formula, symmetry, method, remark, result
"Si0.5625Ge0.34375Sn0.09375–Ge heterointerface, (001) orientation, at the in-plane lattice constant of Si0.0625Ge0.9375", -, HSE06 + SOC, -, CBM of the second layer relative to the first layer 0.254 eV; VBM of the first layer relative to the second layer -0.332 eV; calculated energy gap of the first layer 0.789 eV; calculated energy gap of the second layer 0.712 eV
Hf2S(0001)/Ag(111), -, r2SCAN+rVV10, -, interfacial work of separation 3.00 J/m2; minimum atom–atom distance between film and substrate 2.75 angstrom; contact potential difference 0.0654 eV
GaN channel with an a-HfO1.22N0.52 dielectric, -, DFT (r2SCAN), a learned potential made the glass, gate insulator density ρ_ins 9.63 g cm⁻³; electronic dielectric constant of the gate insulator 5.17
Cu(111)/Ti3SiC2(0001), -, r2SCAN+rVV10, -, interfacial work of separation 4.13 J/m2; minimum atom–atom distance between film and substrate 2.44 angstrom; contact potential difference 0.0581 eV
monolayer WSSe (Se side down) on Td-WTe2, -, r2SCAN+rVV10 with HSE06 band edges, "this method failed a lab check: a barrier's change between two contacts, against spectra", n-type Schottky barrier 1.23 eV; p-type Schottky barrier 0.703 eV
MgB2(0001)/InGaN2(100) [wurtzite (11-20)], -, r2SCAN+rVV10, this method failed a lab check: work of separation, interfacial work of separation 3.02 J/m2
"NiGe(001)/GdTaO4(001), coincidence cell 2", -, r2SCAN+rVV10, -, minimum atom–atom distance between film and substrate 1.94 angstrom; dipole-induced potential shift at the interface 0.709 eV
a-Al2O3/Pt interface, -, r2SCAN with HSE06 band edges, a learned potential made the glass; doubtful, p-type Schottky barrier 2.88 eV
Fd-3m MgAl2O4(110) on F-43m SiGe(110), -, r2SCAN+rVV10 with HSE06 band edges, -, VBM of the film relative to the substrate -4.65 eV; CBM of the film relative to the substrate 1.61 eV
R-3m LiRhO2(0001) on Pnma YCrO3(110), -, r2SCAN+rVV10, -, interfacial work of separation 1.37 J/m2; minimum atom–atom distance between film and substrate 1.86 angstrom; dipole-induced potential shift at the interface -0.219 eV
Ti2InN(0001)/TiSi2(001) (Fddd), -, r2SCAN+rVV10, -, interfacial work of separation 4.40 J/m2; minimum atom–atom distance between film and substrate 2.45 angstrom; contact potential difference 1.19 eV
Sr3TeO6, P21/c, hybrid DFT (HSE06), -, calculated band-gap energy 5.15 eV
NbSb2(10-1)/NbGa3(101), -, r2SCAN+rVV10, -, interfacial work of separation 2.53 J/m2; minimum atom–atom distance between film and substrate 2.77 angstrom; contact potential difference 0.294 eV
"GdSi contact to Si(100), with interfacial Al", -, r2SCAN with HSE06 band edges, this method failed a lab check: a barrier's change on adding atoms; 4f levels left out, n-type Schottky barrier 0.395 eV; p-type Schottky barrier 0.724 eV
YPt3(110) contact to Ag3PS4(100), -, r2SCAN+rVV10 with HSE06 band edges, this method failed a lab check: a barrier's change between two metals on one substrate, n-type Schottky barrier 0.898 eV; p-type Schottky barrier 1.40 eV
"cubic GeTe(110)/TiO2(110) (P42/mnm), coincidence cell 2", -, r2SCAN+rVV10, -, interfacial work of separation 0.384 J/m2; minimum atom–atom distance between film and substrate 1.91 angstrom; dipole-induced potential shift at the interface -0.257 eV
"hexagonal NbN(10-10)/CaCN2(01-12), coincidence cell 2", -, r2SCAN+rVV10, this method failed a lab check: work of separation, interfacial work of separation 0.798 J/m2
RhSi, P21/c, DFT (r2SCAN), -, G 99 GPa; elastic modulus (E) 254 GPa
"F-43m BAs(110) on P4/nmm PbClF(001), fit 2", -, r2SCAN+rVV10 with HSE06 band edges, -, VBM of the film relative to the substrate 2.57 eV; CBM of the film relative to the substrate 0.0364 eV
MgV2O6(201)/hexagonal MoTe2(0001), -, r2SCAN+rVV10 with HSE06 band edges, -, VBM of the film relative to the substrate -3.12 eV; CBM of the film relative to the substrate -0.349 eV
"Y2C(0001)/Cu(111), coincidence cell 4", -, r2SCAN+rVV10, -, interfacial work of separation 2.90 J/m2; minimum atom–atom distance between film and substrate 2.74 angstrom; contact potential difference -1.11 eV
"TiPtGe(100)/Ba2MgWO6(100), coincidence cell 2", -, r2SCAN+rVV10 with HSE06 band edges, -, VBM of the film relative to the substrate 2.69 eV; CBM of the film relative to the substrate -0.0928 eV
BN/MgAl2Se4 heterobilayer, -, r2SCAN+rVV10, -, interlayer binding energy 13.9 meV/Å²; interlayer distance 3.48 angstrom; interface dipole (ID) -0.119 eV
Mg4Nb2O9(0001)/WSe2(0001), -, r2SCAN+rVV10, -, interfacial work of separation 0.430 J/m2; minimum atom–atom distance between film and substrate 2.85 angstrom; dipole-induced potential shift at the interface -0.00181 eV
Nb3Ge(111) contact to HfSe2(0001), -, r2SCAN+rVV10 with HSE06 band edges, this method failed a lab check: a barrier's change between two metals on one substrate, n-type Schottky barrier 0.179 eV; p-type Schottky barrier 0.820 eV
"Ag(110)/Sr2In2O5(100), coincidence cell 2", -, r2SCAN+rVV10, -, minimum atom–atom distance between film and substrate 2.09 angstrom
Ta2Ni(211) contact to KCl(100), -, r2SCAN+rVV10 with HSE06 band edges, this method failed a lab check: a barrier's change between two metals on one substrate, n-type Schottky barrier 1.62 eV; p-type Schottky barrier 4.97 eV
Cmcm YGe(111) on P-4m2 Ga2AsP(100) [zincblende (110)], -, r2SCAN+rVV10 with HSE06 band edges, this method failed a lab check: a barrier's change between two metals on one substrate, n-type Schottky barrier 1.23 eV; p-type Schottky barrier 0.532 eV
"Cu2SiS3(010)/BaSnO3(110), coincidence cell 2", -, r2SCAN+rVV10 with HSE06 band edges, -, VBM of the film relative to the substrate 2.35 eV; CBM of the film relative to the substrate 2.27 eV
Cu(001)/TiO2(100) (rutile structure), -, r2SCAN+rVV10, this method failed a lab check: a work of adhesion's change between two substrates, Young's contact angle 123 deg
Fm-3m Rh2P(110) on Fm-3m Co2MnSi(110), -, r2SCAN+rVV10, -, interfacial work of separation 4.45 J/m2; minimum atom–atom distance between film and substrate 2.34 angstrom; contact potential difference 0.0888 eV
Pnma Ir2Si(100) on I4/mmm Ba2PbO4(112), -, r2SCAN+rVV10 with HSE06 band edges, this method failed a lab check: a barrier's change between two metals on one substrate, n-type Schottky barrier 0.00847 eV; p-type Schottky barrier 2.40 eV